Calculated properties

- 2L-NbSe2: r²SCAN+rVV10 interfacial normal stiffness 72.0 GPa/nm, tangential stiffness 22.8 GPa/nm, interlayer gap d_gap (nucleus to nucleus) 3.03 Å